First-principles data

When ZrF3 adsorbed on Si-terminated ZrSi2(021) (axes c < a < b) is calculated with r2SCAN+rVV10//rev-vdW-DF2 (remark: the same calculation in rev-vdW-DF2 missed its lab check on binding energies), the harmonic-oscillator adsorption free energy at 10 Pa, 200 °C is -1.87 eV, the harmonic-oscillator adsorption free energy at 10 Pa, 300 °C is -1.59 eV and the harmonic-oscillator adsorption free energy at 10 Pa, 400 °C is -1.31 eV.
We ran RPBE-D3//r2SCAN+rVV10 on O3 on the (101) surface of α-cristobalite SiO2 carrying 4.9 Si–H groups per nm² (coverage 0.61 per nm², reacted: split into OH (with H from the surface, on Si) and O2H (with H from the surface, on Si), 1 O-O bond opened) (remark: not checked against measurements; other products may be lower) and found that its reaction energy for chemisorption from the gas, with reaction at the surface (negative = exothermic) is -6.75 eV.